crystal, system, functional, remark, result
SiGe (F-43m) with N on 0.926% of the Ge sites (2.2×10²⁰ cm⁻³), "ordered alloy, periodic array of neutral dopants, at the undoped r2SCAN lattice, site symmetry 3m, no spin-orbit coupling", LAK on r²SCAN geometries, not checked against measurements, net magnetic moment per dopant 1 μ_B; μ(N) 0.06 μ_B; mag. moment on the atoms bonded to N 0.26 μ_B
"Sb-doped ZnSe (F-43m, 6.9×10²⁰ cm⁻³, 3.12% of Se sites substituted)", "periodically repeated neutral impurity with -43m point symmetry, at the pure host's r2SCAN lattice constants, SOC not included", LAK on r²SCAN geometries, "not checked against measurements; another form is close in energy, and other methods may prefer it; its carriers are neither clearly free nor bound", net magnetic moment per dopant 1 μ_B; μ(Sb) 0.31 μ_B; mag. moment on the atoms bonded to Sb 0.09 μ_B